r²SCAN+rVV10 predicts that the reaction H* + Cl* → HCl(g) (recombinative desorption) at neighbouring atoms of two dimers in one row (Si-H and Ge-Cl) on H-terminated Si(001)-(2×1) except at the reaction site (surface cell area 2.36 nm²) has a zero-point vibrational contribution to the energy of reaction to the separated products of -0.07 eV.

HSE06-D3(BJ)//r²SCAN+rVV10 gives HfCl4 adsorbed on a full inhibitor layer of (dimethylamino)trimethylsilane (bound by SiMe3(NMe2) + H* → SiC3H9* + C2H7N; 3.4 per nm²) on amorphous InGaZnO4 with 6.9 OH per 100 Å² of surface (1.16 nm² surface unit cell) (remark: not checked against measurements; one patch of a glass that a learned potential made; the slab has a lower form) an adsorption energy of the intact molecule, negative when bound of -0.48 eV.

HSE06-D3(BJ)//r²SCAN+rVV10 with a CCSD(T) cluster correction gives the etch step (*O)2SiF2 + F(g) → (*O)SiF3 + *O• (F• breaking the Si-O back bond, from the Si side) on a-SiO2 with 4.1 F/nm² (Si site with initial d(Si–F) = 1.56, 1.58 Å and d(Si–O) = 1.60, 1.61 Å, 1.45 nm² supercell) (remark: this method missed its lab check on barriers; one patch of a glass that a learned potential made; one site of one small amorphous model; semilocal DFT tends to lower or remove radicals' barriers; the saddle covers only a later part of the step; the surface is metastable, as it has a lower form) an activation energy referenced to the starting configuration of the path of -0.08 eV, an E_TS − E_separated reactants of 0.17 eV and an E_a,overall (largest rise from any state to a later one) of 0.26 eV.

ωB97M-V//ωB97X-D3(BJ) predicts that gaseous BaH (name: barium monohydride) has a Ba 6s contribution to the orbital from which the electron is removed in vertical ionisation of 81 %, a H 1s contribution to the orbital from which the electron is removed in vertical ionisation of 6 %, a residual weight of the vertically ionized orbital after projecting out the occupied free-atom shells of 13 % and a √⟨r²⟩ of the orbital emptied upon vertical ionization of 2.7 Å.

harmonic transition-state theory on optB88-vdW//rev-vdW-DF2 gives the reaction of adsorbed N(CH3)2 with adsorbed H2O to form adsorbed HN(CH3)2 and OH on Mo(110) (remark: the same calculation in rev-vdW-DF2 missed its lab check on barriers) a 200 °C forward rate constant per site at unit coverages, log10(k/s⁻¹) of 7.8, a 300 °C forward rate constant per site at unit coverages, log10(k/s⁻¹) of 8.6, a 400 °C forward rate constant per site at unit coverages, log10(k/s⁻¹) of 9.1 and a lg(k_rev/s⁻¹) at 300 °C, site-normalised, unit coverages of 3.7.

spin-polarized r²SCAN+rVV10 on geometries relaxed without spin predicts that a shorted capacitor of wurtzite AlN (0001) between V-ended VN(111) electrodes (8 cation planes thick, rock-salt VN strained to fit the film, abrupt single-domain model) (remark: the same calculation in r2SCAN+rVV10 missed its lab check; the electrode is strained by up to 5.6%; an electrode reconstructed; includes any change in the interface's bonding) has a ΔΦ_B for electrons (P away from electrode − P toward electrode) of -1.48 eV.

RPBE on rescaled rev-vdW-DF2 geometries predicts that As_Si in C54-TiSi2(131) (Si/Ti termination, site depth 2.8 Å) (indices refer to a cell with a < b < c) (remark: the same calculation in rev-vdW-DF2 missed its lab check on pure metals) has a substitutional incorporation energy (As source: gaseous AsH3 minus 3/2 H2, Si sink: crystalline Si) of -0.26 eV and an E_seg (vs. equivalent site 4.6 Å deep, negative when this site is preferred) of 0.07 eV.

HSE06-D3(BJ) on r²SCAN+rVV10 geometries predicts that a single H atom on free-standing single-layer 1H-WS2 with a monovacancy in the upper S plane (at the transition state for permeation) has a net spin magnetic moment μ_s of 1 μB, a size of the largest atomic moment that opposes the main one (in its PAW sphere) of 0.08 μB, a size of the largest atomic moment (in its PAW sphere) of 0.46 μB and a calculated Γ-point energy gap E_g in a supercell with 80 sheet atoms of 1.13 eV.